DFT results

monoclinic Al₂TaTi [C2/m], +1.5% uniaxial strain along [010], other dimensions held by r²SCAN → near-Fermi-level density of states (DOS, window half-width ≈ 0.4 eV) 0.575 states/eV per atom
ordered In₀.₅Ga₀.₅Se, atomically thin sheet by GLLB-SC → hole effective mass (harmonic mean over directions) 3.134 m_e